Calculated properties

[r²SCAN+D3(BJ)] Ru3RhPt2 (P3m1, No. 156), (11-20) slab, 5.4 Å thick: E_surf = 3.37 J/m2
[r²SCAN] CaSn2Se3 (C2/m), (010) surface, 12.7 Å film: E_surf = 0.40 J/m2
[LDA] Sb2Se3 (P21/m, No. 11), (010) slab, 4.0 Å thick (remark: doubtful: it includes the strain energy of another functional's geometry): E_surf = 0.27 J/m2
[WC] In5PAs4 (Imm2, No. 44), (100) slab, 4.3 Å thick (remark: doubtful: it includes the strain energy of another functional's geometry): E_surf = 0.49 J/m2
[HSE] ScIn3GaN5 (R3m), (11-20) surface, 5.2 Å film: E_surf = 1.53 J/m2
[HSE] BaIr2BAs (I4mm, No. 107), (100) slab, 11.9 Å thick (remark: doubtful: it includes the strain energy of another functional's geometry): E_surf = 1.28 J/m2
[GGA-PBEsol] KAsF6 (R-3m), (11-20) surface, 11.2 Å film: E_surf = 0.07 J/m2
[r²SCAN] Ir4Rh4Ni (I4/mmm), (110) surface, 11.3 Å film: E_surf = 2.72 J/m2
[GGA-PBEsol] Mg2CdS2Se (Cmc21, No. 36), (100) slab, 12.3 Å thick: E_surf = 0.56 J/m2
[HSEsol] Au2CuZn4 (R-3m, No. 166), (0001) slab, 20.4 Å thick (remark: doubtful: it includes the strain energy of another functional's geometry): E_surf = 0.93 J/m2
[r²SCAN] TaRhAl2 (P4/mmm, No. 123), (110) slab, 8.3 Å thick: E_surf = 2.16 J/m2
[GGA-PBEsol] VFePt2 (Pmmn, No. 59), (100) slab, 4.3 Å thick (remark: doubtful): E_surf = 2.24 J/m2
[HSE] InGaP2 (R-3m, No. 166), (11-20) slab, 4.0 Å thick: E_surf = 0.63 J/m2
[HSEsol] TiAl2 (P63/mmc, No. 194), (10-10) slab, 4.4 Å thick (remark: doubtful: it includes the strain energy of another functional's geometry): E_surf = 1.74 J/m2
[SCAN] K2HOBr (P21/m, No. 11), (100) slab, 6.3 Å thick (remark: doubtful: it includes the strain energy of another functional's geometry): E_surf = 0.23 J/m2
[r²SCAN+SOC] ZrCuGa (Pnma, No. 62), (100) slab, 6.5 Å thick (remark: doubtful: it includes the strain energy of another functional's geometry): E_surf = 2.12 J/m2
[HSE12s] FeCo5 (P-3m1, No. 164), (10-10) slab, 6.8 Å thick (remark: doubtful: it includes the strain energy of another functional's geometry): E_surf = 3.31 J/m2
[GGA-PBEsol] Ca3YHf2As6 (C2/m, No. 12), (010) slab, 17.8 Å thick: E_surf = 1.20 J/m2
[r²SCAN] YScCu2 (P4/mmm, No. 123), (110) slab, 7.0 Å thick: E_surf = 1.28 J/m2
[MACE-MPA-0 (machine-learned potential)] CaSe2O5 (C2/c, No. 15), (001) slab, 13.4 Å thick: E_surf = 0.21 J/m2
[HSE] TiCoAl (Cmcm), (100) surface, 7.7 Å film (remark: doubtful: it includes the strain energy of another functional's geometry): E_surf = 2.25 J/m2
[r²SCAN+SOC] PdPtGe (P63mc), (10-10) surface, 7.1 Å film (remark: doubtful: it includes the strain energy of another functional's geometry): E_surf = 1.73 J/m2
[PET-OMAD-S (machine-learned potential)] SrAgCu (P-6m2, No. 187), (11-20) slab, 11.2 Å thick: E_surf = 0.79 J/m2
[GGA-PBEsol] Rh3Co7 (Amm2, No. 38), (110) slab, 5.8 Å thick: E_surf = 2.68 J/m2